amorphous InGaZnO4, O vacancy (charge +1; the missing O was bonded to 1 In, 1 Ga and 2 Zn; nearest metals Zn at 1.6 Å, Ga at 1.9 Å, Zn at 2.3 Å, In at 3.0 Å and Ga at 3.2 Å) | r2SCAN (remark: not checked against measurements; a learned potential made the glass; the structure isn't a minimum in HSE06; this form is never the stable one in HSE06) | RMS field spread σ_B of the whole In, Ga and H EPR hyperfine pattern about its center of gravity: 45.8 mT | standard deviation σ of the entire In, Ga and H hyperfine pattern in ESR after removing the nucleus with the largest contribution: 11.6 mT | PR_spin (fraction of cell, ≈170 atoms): 0.049